First-principles data

formula  symmetry  system  functional  remark  result
SiC  P6₃mc, hexagonal  Si-site V impurity at the basal 90° Shockley partial dislocation with C core, 4H polytype, Burgers vector 1/3⟨1-100⟩, line along ⟨11-20⟩, glide plane (0001), core structure: glide set, with the single-period reconstruction, one defect per 12.3 Å of line  HSE06 on r²SCAN geometries  the same calculation in r2SCAN missed its lab check in Si  segregation energy to the dislocation for charge state 0, sign chosen so that positive means attraction 1.23 eV; segregation energy to the dislocation for charge state +1, sign chosen so that positive means attraction 1.16 eV; segregation energy to the dislocation for charge state -1, sign chosen so that positive means attraction 1.06 eV
Si  Fd-3m  Ru on Si's site at the perfect 60° dislocation, Burgers vector 1/2⟨110⟩, line along ⟨110⟩, glide plane (111), core structure: glide set, with a 5/7 ring and its core atoms paired along the line, one defect per 15.4 Å of line  HSE06 on r²SCAN geometries  the same calculation in r2SCAN missed its lab check  binding energy to the dislocation (positive = attractive) at a Fermi level 0.23 eV above the VBM 0.85 eV; binding energy to the dislocation (positive = attractive) at a Fermi level 0.73 eV above the VBM 0.85 eV